Computed values

Compound; Case; Method; Remark; Result
a-InGaZnO (In:Ga:Zn = 5:1:6); "O atom (bonded to 2 In and 2 Zn; 2.74 Å from the defect) at interstitial H (charge -1; as H on metal; nearest metals In at 1.9 Å, In at 2.0 Å, In at 2.2 Å, Zn at 2.9 Å and In at 3.5 Å)"; LAK on r2SCAN geometries; "such values missed their lab check; a learned potential made the glass; usually not the lowest form at this charge; includes a lasting rearrangement of the glass"; oxygen-17 quadrupolar coupling C_Q 1.32 MHz
a-InGaZnO4 (low density, 4.75 g/cc); "O atom (bonded to 2 Ga and 1 Zn; 3.11 Å from the defect) at interstitial H (charge +1; as a hydroxyl; nearest metals Ga at 2.4 Å, Zn at 2.5 Å, Zn at 2.7 Å, Zn at 2.7 Å and Zn at 3.2 Å)"; LAK on r2SCAN geometries; "such values missed their lab check; a learned potential made the glass"; oxygen-17 quadrupolar coupling C_Q 4.45 MHz
amorphous ternary oxide containing indium and gallium in a mole ratio of 1 to 1; "O atom (bonded to 3 In and 1 Ga; 2.70 Å from the defect) at interstitial H (charge +1; as a hydroxyl; nearest metals Ga at 2.4 Å, In at 2.6 Å, Ga at 2.9 Å, In at 3.0 Å and In at 3.2 Å)"; HSE06 on r2SCAN geometries; "such values missed their lab check; a learned potential made the glass"; oxygen-17 quadrupolar coupling C_Q -3.22 MHz
amorphous ternary oxide containing indium and gallium in a mole ratio of 3 to 1; "O atom (bonded to 1 In and 2 Ga; 3.79 Å from the defect) at interstitial H (charge +1; as a hydroxyl; nearest metals In at 2.6 Å, In at 2.7 Å, In at 2.8 Å, Ga at 2.9 Å and In at 3.5 Å)"; DFT-r2SCAN; "such values missed their lab check; a learned potential made the glass"; "oxygen-17 quadrupolar coupling C_Q 6.19 MHz; quadrupolar asymmetry parameter ηQ 0.36"